beta1-NiZn(110), 9.4 Å slab by DFT (LDA) → density of states within about 0.2 eV of the Fermi level 0.377 states/eV per atom
SnGe (space group P-3m1), (10-10) surface, 11.1 Å film, hydrogen-capped by DFT-PBEsol (remark: doubtful) → density of states within about 0.2 eV of the Fermi level 0.049 states/eV per atom
tetragonal CaPd2As2(100) (space group I4/mmm), 6.4 Å slab by DFT-PBEsol (remark: doubtful) → density of states within about 0.2 eV of the Fermi level 0.400 states/eV per atom
FeMoSi2, (001) film, thickness: approx. 9 Å, indexing: ordered cell, substitution: Ta for outermost Mo by DFT-PBEsol → density of states within about 0.2 eV of the Fermi level 0.710 states/eV per atom, spin polarisation near the Fermi level -24.76 %, largest spin moment on one atom 0.901 μB